DFT results

crystal; case; method; remark; result
reaction AlH2(Cp)* → AlH2* + (Cp)* on Al-terminated NiAl(100); -; RPBE//rev-vdW-DF2; "an adsorbate's ring lies on the surface, and has nearly left its metal; the barrier may be far too high, as the top wasn't joined to the reactant; no saddle, as the path falls straight to the products"; energy of the proposed path's top above the adsorbed reactant 0.45 eV
reaction Ru(Me-amd)2(CO)2* → Ru(Me-amd)2(CO)* + CO* on Ru(10-15) precovered with 5.9 Si per nm²; 1.69 nm² cell, Me-amd: N,N'-dimethylacetamidinate; RPBE//rev-vdW-DF2; "an adsorbed state may be short-lived; no saddle, as the path falls straight to the products; the reactant is unbound in this method, so this means little; the top lies below the separated reactants or products"; energy of the proposed path's top above the adsorbed reactant -0.31 eV
dissociation of adsorbed RhF₆ into adsorbed RhF₅ and F on O-precovered Rh(111) (9.9 O atoms per nm²); supercell area of 1.01 nm²; r²SCAN+rVV10//rev-vdW-DF2; "the same calculation in rev-vdW-DF2 missed its lab check on clean surfaces' barriers; the energy of spin polarization is rev-vdW-DF2's; the layer rearranges into a higher form than its reference, and a lower one may exist; the barrier may be too high, as the path starts above the reactants' lowest state; the search may have missed a lower arrangement of the layer; no saddle was found on the path; the slab's lower magnetic state isn't used"; energy of the proposed path's top above the adsorbed reactant 1.17 eV
dissociation of SiI₂N(CH₃)₂* into SiIN(CH₃)₂* and I* on the Si-terminated HfSi(210) surface (lattice parameters b < c < a); -; RPBE//rev-vdW-DF2; no saddle, as the path falls straight to the products; energy of the proposed path's top above the adsorbed reactant 0.07 eV
dissociation of adsorbed SiIN(C(CH₃)(NCH(CH₃)₂))(CH(CH₃)₂) into adsorbed iPr-amd and adsorbed SiI on Co/Si-terminated CoSi₂(110); iPr-amd: N,N'-diisopropylacetamidinate; rev-vdW-DF2; "this method missed its lab check; no saddle, as the path falls straight to the products"; energy of the proposed path's top above the adsorbed reactant 0.23 eV
the reaction Ir(acac)* → Ir* + acac* on Ir(100); acac: acetylacetonate; RPBE//rev-vdW-DF2; no saddle was found on the path; energy of the proposed path's top above the adsorbed reactant 0.65 eV
surface reaction Si₃H₈_ad → SiH₃SiH₂SiH₂_ad + H_ad on Si-terminated NbSi₂(101̄2) in the presence of 9.1 coadsorbed Cl per nm²; supercell area of 1.53 nm²; RPBE//rev-vdW-DF2; "the surface itself rearranges; an adsorbed state may be short-lived; it may split as it lands; the layer has a lower arrangement that the search missed; the layer rearranges into a higher form than its reference, and a lower one may exist; the search may have missed a lower arrangement of the layer; may include a further rebuilding of the surface; the barrier may be far too high, as the top wasn't joined to the reactant; getting through the layer probably has a higher barrier; no saddle, as the path falls straight to the products; further bonds break past the saddle; the reactant is unbound in this method, so this means little"; energy of the proposed path's top above the adsorbed reactant 1.56 eV
Al(C₂H₅)₂Br* → Al(C₂H₅)Br* + C₂H₅* on D0₂₃ ZrAl₃(110) (Al-terminated); -; optB88-vdW//rev-vdW-DF2; "the same calculation in rev-vdW-DF2 missed its lab check; no saddle, as the path falls straight to the products"; "energy of the proposed path's top above the adsorbed reactant 0.02 eV; energy of the proposed path's top relative to the gas-phase reactant -1.65 eV"
the reaction Ni(CH3CH(CH3)NC(CH3)NC(CH3)CH3)* → Ni* + CH3CH(CH3)NC(CH3)NC(CH3)CH3* on Al-terminated Ni2Al3(10-11); -; rev-vdW-DF2; "this method missed its lab check; the barrier may be far too high, as the top wasn't joined to the reactant; no saddle, as the path falls straight to the products"; energy of the proposed path's top above the adsorbed reactant 0.26 eV
detachment of the cod ligand from Pt(CH₃)₂(cod)* on Pt(111), with cod staying adsorbed; cod: 1,5-cyclooctadiene; RPBE//rev-vdW-DF2; "it probably has a faster way to split; no saddle, and the path may rise further; the reactant is unbound in this method, so this means little"; energy of the proposed path's top above the adsorbed reactant 0.02 eV